Q: What does r2SCAN+D4 give for the point defect Sb_Si in SiS2 (P2_1/c) (1 in 12)?
A: The net spin magnetization integrated over the cell is 1 μB and the largest local spin magnetic moment μ_spin is 0.201 μB.

Task: estimate the rVV10 result for P substituting for O in GeO (Pca21) (1 in 16).
Answer: net spin magnetization integrated over the cell 1 μB and largest local spin magnetic moment μ_spin 0.238 μB